Computed values

Q: What does BLYP give for Au3LiNa2C6 in #155?
A: The heat of formation is -0.13 eV per atom.